First-principles data

| Formula | System | Theory | Remark | Result |
|---|---|---|---|---|
| gaseous Zr(iPr)(OMe)3 | name: isopropyltrimethoxozirconium | G0W0@ωB97X-D3(BJ)//ωB97X-D3(BJ) | not checked against measurements | binding energy of occupied level 7 (counted from the highest, with levels of like energy grouped) 13.2 eV; binding energy of occupied level 8 (counted from the highest, with levels of like energy grouped) 13.6 eV; binding energy of occupied level 9 (counted from the highest, with levels of like energy grouped) 14.4 eV; binding energy of occupied level 10 (counted from the highest, with levels of like energy grouped) 14.8 eV; binding energy of occupied level 11 (counted from the highest, with levels of like energy grouped) 15.0 eV; binding energy of occupied level 12 (counted from the highest, with levels of like energy grouped) 15.3 eV |
| gaseous VF4 | name: vanadium tetrafluoride | G0W0@ωB97X-D3(BJ)//ωB97X-D3(BJ) | not checked against measurements; a structure keeps a stray imaginary mode | binding energy of occupied level 7 (counted from the highest, with levels of like energy grouped) 37.1 eV |
| gaseous AlClBr | name: bromochloroaluminium | G0W0@ωB97X-D3(BJ)//ωB97X-D3(BJ) | not checked against measurements | binding energy of occupied level 7 (counted from the highest, with levels of like energy grouped) 15.1 eV; binding energy of occupied level 8 (counted from the highest, with levels of like energy grouped) 24.2 eV; binding energy of occupied level 9 (counted from the highest, with levels of like energy grouped) 25.2 eV |
| gaseous RuF2(CO) | name: carbonyldifluororuthenium | G0W0@ωB97X-D3(BJ)//ωB97X-D3(BJ) | not checked against measurements | binding energy of occupied level 7 (counted from the highest, with levels of like energy grouped) 13.3 eV; binding energy of occupied level 8 (counted from the highest, with levels of like energy grouped) 13.8 eV; binding energy of occupied level 9 (counted from the highest, with levels of like energy grouped) 14.0 eV; binding energy of occupied level 10 (counted from the highest, with levels of like energy grouped) 14.7 eV; binding energy of occupied level 11 (counted from the highest, with levels of like energy grouped) 15.1 eV; binding energy of occupied level 12 (counted from the highest, with levels of like energy grouped) 15.5 eV |
| gaseous Se(OH)2 | name: dihydroxoselenium | G0W0@ωB97X-D3(BJ)//ωB97X-D3(BJ) | - | binding energy of occupied level 7 (counted from the highest, with levels of like energy grouped) 18.0 eV |
| gaseous CF3CHFCHF2 | name: 1,1,1,2,3,3-hexafluoropropane | G0W0@ωB97X-D3(BJ)//ωB97X-D3(BJ) | - | binding energy of occupied level 7 (counted from the highest, with levels of like energy grouped) 17.5 eV; binding energy of occupied level 8 (counted from the highest, with levels of like energy grouped) 18.3 eV; binding energy of occupied level 9 (counted from the highest, with levels of like energy grouped) 19.4 eV |
| gaseous SeF5 | name: selenium pentafluoride | G0W0@ωB97X-D3(BJ)//ωB97X-D3(BJ) | not checked against measurements | binding energy of occupied level 7 (counted from the highest, with levels of like energy grouped) 17.8 eV; binding energy of occupied level 8 (counted from the highest, with levels of like energy grouped) 20.0 eV; binding energy of occupied level 9 (counted from the highest, with levels of like energy grouped) 20.4 eV; binding energy of occupied level 10 (counted from the highest, with levels of like energy grouped) 25.4 eV; binding energy of occupied level 11 (counted from the highest, with levels of like energy grouped) 25.9 eV; binding energy of occupied level 12 (counted from the highest, with levels of like energy grouped) 37.4 eV |
| gaseous Rh(MeCp)(cod) | name: (1,5-cyclooctadiene)(methylcyclopentadienyl)rhodium | G0W0@ωB97X-D3(BJ)//ωB97X-D3(BJ) | not checked against measurements | binding energy of occupied level 7 (counted from the highest, with levels of like energy grouped) 9.9 eV; binding energy of occupied level 8 (counted from the highest, with levels of like energy grouped) 11.1 eV; binding energy of occupied level 9 (counted from the highest, with levels of like energy grouped) 12.0 eV; binding energy of occupied level 10 (counted from the highest, with levels of like energy grouped) 12.2 eV; binding energy of occupied level 11 (counted from the highest, with levels of like energy grouped) 12.4 eV; binding energy of occupied level 12 (counted from the highest, with levels of like energy grouped) 12.7 eV |
| gaseous CoCl2Br | name: bromodichlorocobalt | G0W0@ωB97X-D3(BJ)//ωB97X-D3(BJ) | not checked against measurements | binding energy of occupied level 7 (counted from the highest, with levels of like energy grouped) 12.2 eV; binding energy of occupied level 8 (counted from the highest, with levels of like energy grouped) 12.3 eV; binding energy of occupied level 9 (counted from the highest, with levels of like energy grouped) 12.4 eV; binding energy of occupied level 10 (counted from the highest, with levels of like energy grouped) 12.4 eV; binding energy of occupied level 11 (counted from the highest, with levels of like energy grouped) 12.8 eV; binding energy of occupied level 12 (counted from the highest, with levels of like energy grouped) 13.1 eV |
| gaseous PtF4 | name: platinum tetrafluoride | G0W0@ωB97X-D3(BJ)//ωB97X-D3(BJ) | not checked against measurements | binding energy of occupied level 7 (counted from the highest, with levels of like energy grouped) 14.5 eV; binding energy of occupied level 8 (counted from the highest, with levels of like energy grouped) 15.3 eV; binding energy of occupied level 9 (counted from the highest, with levels of like energy grouped) 15.5 eV; binding energy of occupied level 10 (counted from the highest, with levels of like energy grouped) 15.8 eV; binding energy of occupied level 11 (counted from the highest, with levels of like energy grouped) 16.3 eV; binding energy of occupied level 12 (counted from the highest, with levels of like energy grouped) 16.9 eV |
| gaseous Ga(allyl)2 | name: bis(allyl)gallium | G0W0@ωB97X-D3(BJ)//ωB97X-D3(BJ) | not checked against measurements | binding energy of occupied level 7 (counted from the highest, with levels of like energy grouped) 11.4 eV; binding energy of occupied level 8 (counted from the highest, with levels of like energy grouped) 12.5 eV; binding energy of occupied level 9 (counted from the highest, with levels of like energy grouped) 13.2 eV; binding energy of occupied level 10 (counted from the highest, with levels of like energy grouped) 13.7 eV; binding energy of occupied level 11 (counted from the highest, with levels of like energy grouped) 14.4 eV; binding energy of occupied level 12 (counted from the highest, with levels of like energy grouped) 14.5 eV |
| gaseous IrMe3 | name: trimethyliridium | G0W0@ωB97X-D3(BJ)//ωB97X-D3(BJ) | not checked against measurements | binding energy of occupied level 7 (counted from the highest, with levels of like energy grouped) 21.9 eV |